Computed values

When V_O–2F complex near the interface of a-Al₂O₃ on a-InGaZn₄O₇ (0.2 Å into the amorphous Al2O3 from interface 1) is calculated with r2SCAN (remark: one site in one model; a nearby site is lower; a lower state of another sort isn't counted; a lower structure may be missing; not checked against measurements), the binding energy (positive if bound) relative to 2 free F atoms (Fermi level at the VBM of amorphous InGaZn4O7) is 6.67 eV, the binding energy (positive if bound) relative to 2 free F atoms (Fermi level at mid-gap of amorphous InGaZn4O7) is 7.99 eV and the binding energy (positive if bound) relative to 2 free F atoms (Fermi level at the CBM of amorphous InGaZn4O7) is 9.31 eV.
We ran HSE06 on an O vacancy with added 2 F near the interface of amorphous Al2O3 on bixbyite In2O3(001) (1.9 Å into the amorphous Al2O3 from interface 1) (remark: one site in one model; includes a wider rearrangement of the stack; a lower structure may be missing; not checked against measurements) and found that its binding energy (positive if bound) relative to 2 free F atoms (Fermi level at the VBM of bixbyite In2O3) is 3.02 eV, its binding energy (positive if bound) relative to 2 free F atoms (Fermi level at mid-gap of bixbyite In2O3) is 5.63 eV and its binding energy (positive if bound) relative to 2 free F atoms (Fermi level at the CBM of bixbyite In2O3) is 8.23 eV.